Calculations on the (11-20) surface of Zr4GeC2S (P-6m2) (8.4 Å film) with r²SCAN+D3(BJ) yield an average DOS within approximately ±0.2 eV of the Fermi level of 0.468 states/eV per atom. Calculations on ScPdP (P-62m) with PBEsol yield an average DOS within approximately ±0.2 eV of the Fermi level of 0.214 states/eV per atom, a shear modulus (VRH average) of 76.04 GPa, a Young's modulus (Voigt–Reuss–Hill average) of 195.4 GPa, an elastic stiffness constant C$_{11}$ of 247.1 GPa, an elastic stiffness constant C$_{12}$ of 100.3 GPa and an elastic stiffness constant C$_{13}$ of 109.6 GPa. Calculations on LiMoOsAl (F-43m) with vdW-DF-cx yield an average DOS within approximately ±0.2 eV of the Fermi level of 0.129 states/eV per atom. Calculations on a (001)-cut slab of Ca$_{4}$Sn$_{2}$N (roughly 7 angstroms thick, using the ordered phase's crystallographic axes, outermost calcium atoms replaced by cadmium) with HSE06 yield an average DOS within approximately ±0.2 eV of the Fermi level of 0.293 states/eV per atom. Calculations on the (100) surface of Au3InGaSb (P21/m) (7.7 Å film) with rev-vdW-DF2 (remark: doubtful) yield an average DOS within approximately ±0.2 eV of the Fermi level of 0.353 states/eV per atom. Calculations on a (001)-cut slab of Ta$_{2}$W (thickness of about 10 Å, with substitution of the outermost Ta by Nb) with HSEsol yield an average DOS within approximately ±0.2 eV of the Fermi level of 0.622 states/eV per atom. Calculations on BaIrPdIn$_{2}$ (P4/nmm) with HSEsol+SOC yield an average DOS within approximately ±0.2 eV of the Fermi level of 0.473 states/eV per atom. Calculations on the (010) surface of IrAg2Zn8 (Immm) (10.1 Å film) with HSE06 (remark: doubtful) yield an average DOS within approximately ±0.2 eV of the Fermi level of 0.259 states/eV per atom. With WC, we obtain for the (110) surface of Hf2FeIn (P4/mmm) (10.7 Å film) an average DOS within approximately ±0.2 eV of the Fermi level of 0.779 states/eV per atom. Calculations on a (1 1 0)-oriented VPd$_{2}$Zn surface (P4/mmm) (thickness t = 3.9 Å) with r2SCAN yield an average DOS within approximately ±0.2 eV of the Fermi level of 1.109 states/eV per atom. With r²SCAN+SOC, we obtain for a (11$\bar{2}$0)-oriented HfNb$_{2}$WN$_{4}$ surface (P$\bar{6}$m2) (thickness t = 7.4 Å) an average DOS within approximately ±0.2 eV of the Fermi level of 0.383 states/eV per atom. Calculations on FePdNi$_{4}$ (C2/m) with PBEsol yield an average DOS within approximately ±0.2 eV of the Fermi level of 0.912 states/eV per atom, a near-E$_{F}$ spin polarization of -65.98 % and a largest single-site spin moment (m$_{max}$) of 2.873 Bohr magnetons. Calculations on a (110)-cut slab of VNi$_{5}$ (film thickness ~9 Å, {311}-oriented with respect to the parent cubic axes, Cu in place of the outermost Ni) with PBEsol yield an average DOS within approximately ±0.2 eV of the Fermi level of 0.860 states/eV per atom. With HSE06, we obtain for a (110) film of Fe3PtNi2 (about 7 Å thick (on the ordered crystal's own axes), with W for the outermost Fe) an average DOS within approximately ±0.2 eV of the Fermi level of 0.348 states/eV per atom, a near-E$_{F}$ spin polarization of 1.66 % and a largest single-site spin moment (m$_{max}$) of 3.163 Bohr magnetons. With v2-sregTM, we obtain for a (0 0 1)-oriented Pt$_{7}$Ag$_{5}$ surface (C2/m) (thickness t = 6.9 Å) an average DOS within approximately ±0.2 eV of the Fermi level of 0.762 states/eV per atom. Calculations on the (11-20) surface of AuIn2SnBi (P3m1) (4.5 Å film) with r²SCAN+SOC (remark: doubtful) yield an average DOS within approximately ±0.2 eV of the Fermi level of 0.463 states/eV per atom.